Simulation summary

At the HSE06 on r²SCAN geometries level, an O atom (bonded to 1 In and 3 Zn; 2.77 Å from the defect) at an O vacancy holding one H (charge +1; as H on metal; the missing O was bonded to 2 In and 2 Zn; nearest metals Zn at 2.0 Å, Zn at 2.1 Å, In at 2.1 Å, In at 2.4 Å and Zn at 3.4 Å) in amorphous indium zinc oxide with an atomic In:Zn ratio of 1:2 (remark: such values missed their lab check; a learned potential made the glass) shows a ¹⁷O NMR quadrupolar coupling parameter C_Q of -2.18 MHz. According to DFT-r2SCAN, a Mgᵢ center in 4H-carborundum (4H phase, in the +2 charge state) has a Mg-C bond length (3 nearest C atoms) of 2.02 angstrom, a Mg–C stretching force constant for the 3 nearest C neighbors of 8.2 eV/Å², a Mg-Si bond length (3 nearest Si atoms) of 2.24 angstrom, a Mg–Si stretching force constant for the 3 nearest Si neighbors of 12.4 eV/Å², a Mg–C distance (4th to 6th nearest C atoms) of 2.38 angstrom and a bond-stretching force constant k between Mg and its 4th through 6th closest C atoms of 0.0 eV/Å². According to LAK on r²SCAN geometries, a Ga atom (bonded to 4 O; 3.38 Å from the defect) at interstitial H (charge -1; as a hydroxyl; nearest metals Ga at 2.4 Å, Zn at 2.5 Å, Zn at 2.9 Å, Zn at 2.9 Å and Ga at 3.1 Å) in amorphous InGaZnO4 (cooled at 3 K/ps) (remark: such values missed their lab check; a learned potential made the glass; metals trap two of the electrons, and in HSE06 such forms are almost never as stable as charge +1) has a ⁷¹Ga NMR quadrupolar coupling parameter C_Q of 8.0 MHz. According to PBEsol + Landauer transport, the asymmetric 48.9° grain boundary (1 -4 0)/(-10 -2 7) (Σ51) in CsCl-type RuAl (remark: the same calculation in r2SCAN missed its lab check on pure metals' clean boundaries; without spin, though a magnetic state lies lower) has a RA product of 1.63 fΩ m², a mean electron reflection probability for incidence from the (1 4̄ 0) grain of 67.8 %, a mean electron reflection probability for incidence from the (1̄0 2̄ 7) grain of 69.2 % and a Landauer G/A of 0.4193 ×10¹⁵ S/m².